Simulation summary

bare m-HfO₂(-111) surface, surface Hf atom (bonded to 6 O, and to F of the adsorbate; 1.2 Å below the adsorbate-free surface's top heavy atom) beside reacted hexafluoroacetylacetone (enol) (split into C5HF6O2 (on Hf) and H (on O)), θ = 0.76 nm⁻² by PBEsol ΔSCF on r2SCAN+rVV10 geometries (remark: its lab check passed, but had no case like this; other products may be lower; less sure for a transition metal in a compound) -> XPS chemical shift of Hf 4f7/2 from the substrate component 0.26 eV
dried amorphous SiO2, with strained, exposed Si and 1.4 free OH per nm², Hf atom (in Br3Hf; bonded to 3 Br, and to 2 O of the surface) of reacted HfBr4 (split into Br3Hf (on O and Si) and Br (on Si)), coverage 0.69 per nm² by HSE06 ΔSCF on r2SCAN+rVV10 geometries (remark: not checked against measurements; one small patch, and a learned potential made the glass; the surface is metastable, as it has a lower form; other products may be lower; less sure for a transition metal in a compound) -> Hf 4f7/2 CLS relative to Hf coordinated to 4 Br in an isolated HfBr₄ molecule -1.06 eV